Calculated properties

r2SCAN gives MnPt5Bi (#123) a resistivity times mean free path along worst axis of 15.5 ×10⁻¹⁶ Ω m² and a spin polarisation of current of 36 %. r2SCAN gives Ag5Al (#59) a resistivity times mean free path along worst axis of 11.4 ×10⁻¹⁶ Ω m². r2SCAN gives BaCa2LaRu (#123) a resistivity times mean free path along worst axis of 37.8 ×10⁻¹⁶ Ω m² and a spin polarisation of current of -25 %. r2SCAN gives Mg2Zr2CuAgAu2 (#115) a resistivity times mean free path along worst axis of 17.5 ×10⁻¹⁶ Ω m². r2SCAN gives SrAu10Al2 (#69) a resistivity times mean free path along worst axis of 23.5 ×10⁻¹⁶ Ω m². r2SCAN predicts that Hf3RuPd2 (#123) has a resistivity times mean free path along worst axis of 39.4 ×10⁻¹⁶ Ω m². r2SCAN gives TiPt7Si2 (#139) a resistivity times mean free path along worst axis of 26.9 ×10⁻¹⁶ Ω m². r2SCAN predicts that Mg7In2Al2 (#12) has a resistivity times mean free path along worst axis of 14.9 ×10⁻¹⁶ Ω m². r2SCAN gives YMg2Ag3 (#123) a resistivity times mean free path along worst axis of 13.7 ×10⁻¹⁶ Ω m². r2SCAN predicts that ScZr3C2Te2 (P3m1) has a resistivity times mean free path along worst axis of 54.5 ×10⁻¹⁶ Ω m². r2SCAN predicts that Y3PdO (#63) has a resistivity times mean free path along worst axis of 49.9 ×10⁻¹⁶ Ω m². r2SCAN gives Nb3Mo5 (Imm2) a resistivity times mean free path along worst axis of 11.6 ×10⁻¹⁶ Ω m². r2SCAN gives Cu7Si2 (#164) a resistivity times mean free path along worst axis of 10.7 ×10⁻¹⁶ Ω m². r2SCAN gives MgAgGa (#187) a resistivity times mean free path along worst axis of 12.7 ×10⁻¹⁶ Ω m². r2SCAN gives La3AuC (#12) a resistivity times mean free path along worst axis of 107 ×10⁻¹⁶ Ω m². r2SCAN predicts that Ba2Pd4GaSn (#164) has a resistivity times mean free path along worst axis of 252 ×10⁻¹⁶ Ω m². r2SCAN predicts that CaYPt (#189) has a resistivity times mean free path along worst axis of 30.6 ×10⁻¹⁶ Ω m² and a spin polarisation of current of 5 %. r2SCAN gives Mn4InSnC2 (#187) a resistivity times mean free path along worst axis of 90.4 ×10⁻¹⁶ Ω m². r2SCAN gives NbPtAuZn (#99) a resistivity times mean free path along worst axis of 16.2 ×10⁻¹⁶ Ω m². r2SCAN predicts that HoNiAl2 (#63) has a resistivity times mean free path along worst axis of 25.9 ×10⁻¹⁶ Ω m². r2SCAN predicts that Pd5Cu2Au (#71) has a resistivity times mean free path along worst axis of 15.1 ×10⁻¹⁶ Ω m². r2SCAN predicts that Ba2Rh4Si5 (#63) has a resistivity times mean free path along worst axis of 146 ×10⁻¹⁶ Ω m². r2SCAN predicts that LaMg2Zn2Ga2 (#166) has a resistivity times mean free path along worst axis of 36.3 ×10⁻¹⁶ Ω m². r2SCAN predicts that BaIn2GaSn (#44) has a resistivity times mean free path along worst axis of 102 ×10⁻¹⁶ Ω m². r2SCAN gives Ti3Rh3Ge2Si (#189) a resistivity times mean free path along worst axis of 21.6 ×10⁻¹⁶ Ω m². r2SCAN+rVV10 gives Sr2Ag4BiSb3 (#115) a resistivity times mean free path along worst axis of 189 ×10⁻¹⁶ Ω m². r2SCAN gives EuZnSn (#62) a resistivity times mean free path along worst axis of 64.0 ×10⁻¹⁶ Ω m² and a spin polarisation of current of 34 %. r2SCAN gives Ba3Sn5 (#63) a resistivity times mean free path along worst axis of 49.8 ×10⁻¹⁶ Ω m². r2SCAN gives ScZr2Ir (#71) a resistivity times mean free path along worst axis of 20.9 ×10⁻¹⁶ Ω m². r2SCAN gives U2Ru2Sn (#127) a resistivity times mean free path along worst axis of 25.0 ×10⁻¹⁶ Ω m² and a spin polarisation of current of -44 %. r2SCAN+rVV10 gives Sr2As3 (Pnna) a resistivity times mean free path along worst axis of 307 ×10⁻¹⁶ Ω m². r2SCAN+rVV10 gives La2NiBeI (#187) a resistivity times mean free path along worst axis of 537 ×10⁻¹⁶ Ω m² and a spin polarisation of current of -34 %.